| Compound | System | Functional | Remark | Result |
|---|---|---|---|---|
| Cl-terminated Si(110) | reaction SiH2(g) + Cl* → SiH2Cl* (insertion in a surface bond) at a surface Si atom, 1.25 nm² simulation cell | r2SCAN+rVV10 | a structure isn't fully relaxed; includes the strain of a crowded layer | zero-point correction to the transition-state energy (relative to the separated reactants) 0.10 eV; zero-point correction to the adsorption energy before reaction 0.08 eV; zero-point correction to the reaction energy (from the separated reactants to the product) 0.18 eV |
| hydrogenated amorphous silicon carbide (SiC:H) with 42% H (modelled as Si40C44H60) | reaction Si-CH3 + HCl → Si-Cl + CH4 of one molecule with one Si-CH3 bond, at one 1.89 Å bond picked as typical, with the attacked Si bonded to 3 C and 1 Si, and the leaving C to 3 H and 1 Si at angles of 107°, 107° and 119° to the bond | r2SCAN+rVV10 | the glass is a bond-switching model; the highest of 2 saddles | zero-point correction to the transition-state energy (relative to the free gas and the empty glass) 0.13 eV |